At the RPBE level, CoMnB$_{4}$ [No. 25] shows a density of states within about 0.2 eV of the Fermi level of 0.263 states/eV per atom. At the DFT-LDA level, a sheet of Mg2H2O3 [P-3m1] (3 layers) (remark: doubtful) shows a calculated band gap of 3.9 eV. According to DFT (PBE), a neutral Ni$_{Ge}$ center (next to 3 Ir, 1 Ni and 5 Pd) in NiPd$_{2}$IrGe$_{2}$ [No. 11] (24-atom cell) has a density of states within about 0.4 eV of the Fermi level of 0.609 states/eV per atom, a spin polarisation near the Fermi level of -2.86 %, a net spin moment of the cell of 0.962 μB and a largest spin moment on one atom of 0.465 μB. At the DFT (PBEsol) level, Hf2MoWO10 [Pm] shows a mean distance from W to its 4 nearest neighbours of 1.807 Å and a mean distance from Mo to its 4 nearest neighbours of 1.798 Å. According to rVV10, Fe$_{2}$LaSi$_{2}$(101) surface [No. 139] (15.0 Å film) (remark: doubtful) has a work function of 4.6 eV. At the MACE-MPA-0+D3(BJ) (machine-learned potential) level, AlY$_{2}$LaO$_{6}$ [No. 146] shows a bulk modulus of 144 GPa. According to DFT (PBE), AlGaAsSb [No. 25] (under -3% of biaxial strain in the (001) plane ({001} on the underlying tetragonal axes)) has a lattice constant a of 4.103 Å, a lattice constant b of 4.110 Å and a lattice constant c of 6.144 Å. At the PET-OMat-S (machine-learned potential) level, ordered CdS$_{0.5}$Se$_{0.5}$ [No. 156] shows a volume of 28 Å³/atom. At the PW91 level, a P$_{C}$ center in a sheet of carbon (C) (1 in 32) shows an electron affinity of 4.2 eV. According to DFT-LDA, Te substituting for As in a sheet of As (under +2% of biaxial strain in its plane, 1 in 32) has a lattice constant a of 3.792 Å, a lattice constant b of 4.348 Å, a height between the outermost atoms of 2.764 Å, a mean distance from the doped site to its 3 nearest neighbours of 2.724 Å and a change in area per atom of 0.000 %. At the PET-OMat-S+D3(BJ) (machine-learned potential) level, Mo$_{3}$WS$_{6}$Se$_{2}$ [No. 6] shows a bulk modulus of 56 GPa. According to optB88-vdW, PtRu [No. 123] has a resistivity times mean free path, ρλ (along c) of 3.428 10⁻¹⁶ Ω m².